Computed values

ZrSi2 [Cmcm], +0.75% uniaxial strain along [100] by MACE-MPA-0 (machine-learned potential) => energy relative to the unstrained cell 0.702 meV/atom, uniaxial stress, positive in tension 1.777 GPa
Ta₃Ru [No. 123], +1.5% biaxial strain in the (001) plane by MACE-MPA-0 (machine-learned potential) => energy relative to the unstrained cell 10.39 meV/atom, mean in-plane stress, positive in tension 6.420 GPa
HgCl2 [Pnma], +3% biaxial strain in the (100) plane by r2SCAN+D3(BJ) => energy relative to the unstrained cell 3.322 meV/atom, mean in-plane stress, positive in tension 0.734 GPa
PaRu₂In [No. 225], -0.8% biaxial strain in the (001) plane by PET-MAD-S 1.6 (machine-learned potential) => energy relative to the unstrained cell 0.822 meV/atom, mean in-plane stress, positive in tension -0.927 GPa
K₂SnAs₂ [No. 72], +0.8% uniaxial strain along [010] by DFT-r2SCAN => energy relative to the unstrained cell 0.157 meV/atom, uniaxial stress, positive in tension 0.207 GPa
ordered AlP₀.₅As₀.₅ [No. 160], -1.6% biaxial strain in the (10-10) plane by GFN1-xTB (tight binding) => energy relative to the unstrained cell 4.433 meV/atom, mean in-plane stress, positive in tension -2.094 GPa
WO3 [P-421m], -0.8% uniaxial strain along [001] by DFT-PBEsol => energy relative to the unstrained cell 0.448 meV/atom, uniaxial stress, positive in tension -1.041 GPa
ordered Hf₀.₈Zr₀.₂S₂ [No. 12], +4.5% shear strain between [010] and [001] by PET-OMat-S+D3(BJ) (machine-learned potential) => energy relative to the unstrained cell 6.745 meV/atom, shear stress 2.251 GPa
Hf₂Ga₃ [No. 63], -0.75% uniaxial strain along [010] by DFT-PBEsol (remark: doubtful) => energy relative to the unstrained cell 0.617 meV/atom
ordered In₀.₄Ga₀.₆P [No. 44], -1.6% biaxial strain in the (100) plane by MACE-MPA-0 (machine-learned potential) => energy relative to the unstrained cell 5.451 meV/atom, mean in-plane stress, positive in tension -2.360 GPa
In₂B₃N₄As [No. 44], +1.5% biaxial strain in the (001) plane by rev-vdW-DF2 => energy relative to the unstrained cell 5.216 meV/atom, mean in-plane stress, positive in tension 4.684 GPa
MnFeCo₃Ni₃ [No. 66], -1% biaxial strain in the (001) plane by MACE-MPA-0 (machine-learned potential) => energy relative to the unstrained cell 1.758 meV/atom, mean in-plane stress, positive in tension -2.579 GPa